Calculated properties

compound	space group	case	theory	result	experiment
CoPd₅As (cobalt palladium arsenide)	P4/mmm	-	PBEsol+DMFT	long-time d-shell moment in the paramagnet (maximum over sites) 1.932 μ_B; largest instantaneous d-shell moment m_inst 2.022 μ_B	-
CaPdO₃ (calcium palladium oxide)	P6₃22	neutral vacant O site (Vac_O), vs. pure elements, 30 atoms/cell	r²SCAN	formation energy E_f 2.37 eV	-
Hf1 S4 Sb1	C2/m	ultrathin sheet, 1 layer thick	r²SCAN+D3(BJ)	ΔHf -0.98 eV per atom	-
Fe₃SnGe (iron tin germanide)	-	(101̄1) thin film, around 8 Å in thickness, indices relative to the ordered structure's axes, outermost Fe exchanged for Os	mBEEF	near-Fermi-level density of states (DOS, window half-width ≈ 0.2 eV) 0.586 states/eV per atom; spin polarisation in the vicinity of the Fermi level -11.27 %; max. atomic spin moment ms 2.414 μ_B	-
Mo3ScCo8	C2	far pair	HSE06	near-Fermi-level density of states (DOS, window half-width ≈ 0.4 eV) 0.437 states/eV per atom; spin polarisation in the vicinity of the Fermi level 18.69 %; total magnetic moment per cell 29.38 μ_B; max. atomic spin moment ms 2.247 μ_B	-
Sr2IrCo	R3m	-	PBEsol	near-Fermi-level density of states (DOS, window half-width ≈ 0.4 eV) 0.933 states/eV per atom; spin polarisation in the vicinity of the Fermi level -35.59 %; max. atomic spin moment ms 1.178 μ_B	-
ordered Sn₁.₅Si₁.₅N₄	Imm2	-	rev-vdW-DF2	electron band mass 0.28 m₀	-
intermetallic HfTiNbSn	-	(110) thin film, thickness of about 12 Å, with substitution of the outermost Sn by Al	rev-vdW-DF2	near-Fermi-level density of states (DOS, window half-width ≈ 0.2 eV) 1.040 states/eV per atom	-
Ge1 S2 Sc4	P2₁/m	Al dopant on a Ge site (Al_Ge), sublattice concentration 1/4	PBEsol	substitutional energy 1.36 eV	-
HfIrGe	Pnma	(100) surface, 6.5 Å film	BEEF-vdW	near-Fermi-level density of states (DOS, window half-width ≈ 0.2 eV) 0.695 states/eV per atom	-
intermetallic WAl₅	P6₃22	Cr dopant on a W site (Cr_W), sublattice concentration 1/6	r²SCAN	substitutional energy 0.73 eV	-
As1 Cd1 Ga1 S1(112̄0) surface	R3m	8.1 Å thin film	r²SCAN	surface energy 0.54 J/m²	-
SnTiO₃ (tin titanium oxide)	P2₁/m	(010) surface plane, 3.7 Å thin film	HSE06	calculated lowest direct bandgap 4.086 eV	-
intermetallic Mg₄Y₃Cu₂	-	(001) thin film, around 8 Å in thickness, indices relative to the ordered structure's axes, outermost Y exchanged for La	PBEsol	E_vac − EF 2.87 eV	-
Cu8P	I4/mmm	(100) surface, 7.6 Å film	r²SCAN+D3(BJ)	near-Fermi-level density of states (DOS, window half-width ≈ 0.2 eV) 0.221 states/eV per atom	-
Ca3ZnN	Pm-3m	S substituting for N, 1 in 8	rVV10	near-Fermi-level density of states (DOS, window half-width ≈ 0.4 eV) 0.668 states/eV per atom	-
Br5 Cs2 Nb1 S1	I4mm	neutral Br antisite on the S site (Br_S), 36-atom host supercell	optB86b-vdW	total magnetic moment per cell 0.994 μ_B; max. atomic spin moment ms 0.702 μ_B	-
GaS (gallium sulfide)	Pnnm	(001) surface plane, 10.9 Å thin film	r²SCAN	IP 5.60 eV	GaS (P63/mmc): ionisation energy 6.5 eV
Al4 Cd1 S1 Sb4	Cm	-	HSE06	unit cell dimension a 7.511 Å; lattice constant b 4.336 Å; length of lattice vector c 17.75 Å	-
Nb₆PtGe (niobium platinum germanide)	Pm3̄	-	optB88-vdW	near-Fermi-level density of states (DOS, window half-width ≈ 0.4 eV) 1.204 states/eV per atom	-
intermetallic BaLaPd₂Ga₂	P3̄m1	-	PBEsol	frequency of the lowest Γ-point optical mode (negative values denote imaginary frequencies) 59.13 cm-1	-
MgSc2Sn2	P4/mbm	(100) surface, 11.1 Å film	r²SCAN	surface energy 1.17 J/m²	-
intermetallic CoCu₃(010) surface	C2/m	3.7 Å thin film	PBEsol	surface energy 2.13 J/m²	-
Al₂WO₆ (aluminum tungsten oxide)	P3̄1m	(112̄0) surface plane, 4.8 Å thin film	PBEsol	electron affinity (EA) 4.52 eV	-
Al4 Cd1 Sb4 Se1	Cm	-	B1WC	calculated energy gap 1.52 eV	-
CsCl-type RuSi	Pm3̄m	Ir dopant on a Ru site (Ir_Ru), sublattice concentration 1/16	LDA	near-Fermi-level density of states (DOS, window half-width ≈ 0.4 eV) 0.207 states/eV per atom	-
Pt3 S4 Te2	C2/m	-	PBEsol	frequency of the lowest Γ-point optical mode (negative values denote imaginary frequencies) 85.47 cm-1	-
SrPt₂InSb (strontium platinum indium antimonide)	P2₁/m	-	PBEsol	mean atomic volume 22.7 A^3/atom	-
CsUAgSe₃ (cesium uranium silver selenide)	Cmcm	-	PBEsol	near-Fermi-level density of states (DOS, window half-width ≈ 0.4 eV) 1.011 states/eV per atom; spin polarisation in the vicinity of the Fermi level 99.09 %; max. atomic spin moment ms 1.932 μ_B	-
SnGe3O8	C2	Bi substituting for Ge (site 2 of 2), 1 in 6	MVS	calculated maximum gap around the Fermi energy 2.017 eV; calculated HOMO-LUMO gap 0.792 eV	-
La5 O1 Si3	P6₃/mcm	Cl dopant on an O site (Cl_O), sublattice concentration 1/4	TASK	near-Fermi-level density of states (DOS, window half-width ≈ 0.4 eV) 0.514 states/eV per atom	-
TaMoSe₄ (tantalum molybdenum selenide)	-	Cl dopant on a Se site (Cl_Se) (next to 3 Ta) in a sheet, sublattice concentration 1/24	r²SCAN	calculated maximum gap around the Fermi energy 1.032 eV; calculated HOMO-LUMO gap 0.000 eV	-